DFT results

- *CH<sub>3</sub>CH<sub>2</sub>OH + *Br → *CH<sub>3</sub>CH<sub>2</sub>O + *HBr on Mo(110): RPBE//rev-vdW-DF2 activation barrier from the separately adsorbed reactants 1.45 eV
- the reaction Al(CH3)* + H* → Al* + CH4* on Ru(10-15): r2SCAN+rVV10//rev-vdW-DF2 (remark: the same calculation in rev-vdW-DF2 missed its lab check) activation barrier from the separately adsorbed reactants 1.42 eV
- reaction IrCp(CO)2* + O* → Ir(CO)2* + cyclo[CH(O)CHCHCHCH]* on Ir(111): optB88-vdW//rev-vdW-DF2 (remark: the same calculation in rev-vdW-DF2 missed its lab check; the saddle is only one stage's, and another may be higher; DFT didn't follow the whole path) activation barrier from the separately adsorbed reactants 1.35 eV
- the reaction cyclo[C(CH)CHCHCHCH]* + O* → cyclo[C(C)CHCHCHCH]* + OH* on Rh(211): RPBE//rev-vdW-DF2 activation barrier from the separately adsorbed reactants 0.93 eV